Calculated properties

crystal; functional; remark; log10 of the forward rate constant in s⁻¹ (200 °C); log10 of the forward rate constant in s⁻¹ (300 °C); log10 of the forward rate constant in s⁻¹ (400 °C); log10 of the backward rate constant in s⁻¹ (300 °C, per site at unit coverages); log10 of the reaction probability per collision from the gas (300 °C)
reaction MoHCp(CO)3* → MoHCp(CO)2* + CO* on Mo(110); harmonic transition-state theory on optB88-vdW//rev-vdW-DF2; "the same calculation in rev-vdW-DF2 missed its lab check on barriers; it probably has a faster way to split"; 12.4; 12.5; 12.5; 6.1; 0.0
BH2Cl* dissociation to BH2* + Cl* at the (111) surface of copper; harmonic transition-state theory on rev-vdW-DF2; this method missed its lab check on barriers; 9.8; 10.3; 10.7; 10.5; 0.0